Computed values

- cubic NiAl (Pm-3m, #221), [1-10]-oriented step edge on the (110) face, unreconstructed monolayer-high step on vicinal (3 3 -1) with 8.6 Å wide terraces, second most favorable edge termination in PBEsol at the midpoint of the chemical potential range, 7-fold Ni as its least coordinated atom, Al-deficient by 0.5 atoms per step repeat compared with bulk plus terraces, at the 9-fold coordinated Al atom with a 2.98 Å bond cutoff: DFT (PBEsol) outward displacement from the bulk site (normal to the vicinal surface) 0.01 Å, mean change in its bond lengths from the bulk -0.1 %
- tetragonal MoSi2(112) slab (I4/mmm, #139), C11b, 15.7 Å slab model, p(1×1), relaxed, layer spacing d = 0.67 Å at the cleavage plane, both terminations Si, Si lying 1.91 Å under the highest surface atom: r2SCAN meta-GGA outward displacement from the bulk site 0.10 Å, lateral displacement from the bulk site 0.03 Å, Bader charge 0.02 e, shortest Si-Mo distance 2.484 Å
- cubic Mo (Im-3m, #229), kink in the [001]-directed step bounding the (110) terrace, 12-fold coordinated Mo site (neighbors within 3.25 Å) on vicinal (14 7 -1) with 6.6 Å wide terraces and a kink–kink distance of 10.9 Å, no reconstruction: DFT (PBEsol) outward displacement from the bulk site (normal to the vicinal surface) 0.02 Å, mean change in its bond lengths from the bulk -0.5 %, centre of its occupied d states (relative to the Fermi level) -2.54 eV
- cubic RuAl (Pm-3m, #221), ledge along [011] on the (100) surface terminated by the Al layer, unreconstructed, one layer high, from the vicinal (6 -1 1) surface with terraces 12.6 Å wide, third lowest-energy edge termination in PBEsol at midway chemical potentials, whose least coordinated atom is Al with 7 neighbours, with 1 fewer Al atom per period than the crystal and its terraces would have, for the Al atom with 12 neighbours within 3.09 Å: DFT (PBEsol) outward displacement from the bulk site (normal to the vicinal surface) -0.06 Å, mean change in its bond lengths from the bulk -1.0 %
- CoSi2, [11-2]-oriented open step edge on the (111) face, fluorite structure, unreconstructed, terrace ending in a whole Si-Co-Si layer, one layer high, from the vicinal (153) surface with terraces 5.6 Å wide, second lowest-energy edge termination in PBEsol at midway chemical potentials, whose least coordinated atom is Si with 5 neighbours, stoichiometric, for the Co atom with 6 neighbours within 2.76 Å: DFT (PBEsol) outward displacement from the bulk site (normal to the vicinal surface) 0.05 Å, mean change in its bond lengths from the bulk 0.0 %, centre of its occupied d states (relative to the Fermi level) -1.91 eV